First-principles data

OFR2 run on ordered PtPdNiAl0.5Ga0.5 (space group Pmmm), m/n superlattice, m = 2, n = 2 (remark: doubtful: it includes the strain energy of another functional's geometry) finished: heat of formation = -0.5 eV per atom
GGA-PBEsol run on Co2DyBC (space group I4mm) finished: heat of formation = -0.5 eV per atom
r2SCAN-L run on B19 IrW (remark: doubtful: it includes the strain energy of another functional's geometry) finished: heat of formation = -0.3 eV per atom
PBEsol+D3(BJ) run on ordered CuCNSe0.5S0.5 (space group Pc), m/n superlattice, m = 2, n = 2 (remark: doubtful: it includes the strain energy of another functional's geometry) finished: heat of formation = 0.4 eV per atom